{"formula": "CuNbO₃F", "sg": "P-1", "xc": "HSE", "calculated band gap [eV]": 3.66}
{"formula": "Nb₃Mo₇", "sg": "C2/m", "xc": "r²SCAN+rVV10", "calculated band gap [eV]": 0.00}
{"formula": "LaAgO₂", "sg": "R-3m", "xc": "r²SCANh", "calculated band gap [eV]": 4.05}
{"formula": "KAg₃Te₂", "sg": "C2/m", "xc": "r²SCAN+rVV10", "calculated band gap [eV]": 0.51}